{"compound": "clean Rh(111)", "system": "surface Rh atom (bonded to 9 Rh, and to Cl of the adsorbate; 0.1 Å above the adsorbate-free surface's top heavy atom; one of 2 alike) beside intact adsorbed GaCl3, coverage 1.01 × 10¹⁴ cm⁻²", "method": "r2SCAN on r2SCAN+rVV10 geometries", "remark": "at best metastable, as a reacted form is lower", "Rh Bader charge (ground state) [e]": 0.09, "Bader atomic charge q(Rh) in the core-hole final state, hole charge counted [e]": -0.04}
{"compound": "Ru2Al3", "space_group": "I4/mmm", "system": "Rh migration by the vacancy mechanism, starting from Rh on Al's site and a vacancy of Al, whose lowest pair has Rh moved to Ru's site", "method": "r2SCAN meta-GGA", "Bader charge of Rh in the lowest-energy configuration [e]": -1.98, "local magnetic moment on Rh in the most stable configuration [μB]": 0, "defect relaxation volume in the ground state [Å3]": -7.3, "shortest Rh-Al distance in the lowest-energy state [Å]": 2.52, "shortest Rh-Ru distance in the lowest-energy state [Å]": 2.74}
{"compound": "HfB₂ (hafnium diboride)", "space_group": "P6/mmm", "system": "substitutional rhodium impurity at the hafnium site", "method": "r2SCAN meta-GGA", "Rh Bader charge [e]": -0.04, "magnetic moment on the Rh atom [μB]": 0, "Ω_rel [Å3]": -0.9, "shortest rhodium-boron distance [Å]": 2.28, "shortest rhodium-hafnium distance [Å]": 2.87}
{"compound": "TiB₂ (titanium diboride)", "space_group": "P6/mmm", "system": "diffusion of interstitial rhodium", "method": "r2SCAN meta-GGA", "net Bader charge of the Rh atom in the transition state [e]": -0.77, "μ(Rh) at the transition state [μB]": 0, "transition-state relaxation volume [Å3]": 24.0, "minimum Rh-B distance at the transition state [Å]": 1.95, "minimum Rh-Ti distance at the transition state [Å]": 2.05}